Formula	System	Method	Remark	0/-1 trap level above the Al0.25Ga0.75N valence band edge [eV]
V_N near the Si3N4/Al0.25Ga0.75N interface on the polar faces of Al0.25Ga0.75N	depth 2.3 Å in a-Si3N4 from interface 2 with the N face (000-1) of Al0.25Ga0.75N, site with 3 Si neighbours	TASK	one site in one model; a metastable level in HSE06; a nearby site is lower; a lower state of another sort isn't counted; the defect moves or rebonds away from this site; not converged with the cell's size; the same calculation in HSE06 missed its lab check	2.03